PET-MAD-S 1.6 (machine-learned potential) predicts that Ag1 In1 Zr2 (P4/mmm, tetragonal) (remark: without LO-TO splitting) has a highest phonon wavenumber at q = 0 (without LO–TO splitting) of 176 cm-1.